Simulation summary

According to PBE0-D3(BJ), the gas-phase reaction SeH(iBu) → SeH2 + Me2C=CH2 has an absolute value of the TS imaginary frequency of 1612 cm⁻¹, a transition-state C-H bond length (bond being broken) of 1.277 Å, a transition-state Se-C bond length (bond being broken) of 2.784 Å and an internuclear distance of the partially formed Se-H bond in the activated complex of 1.991 Å.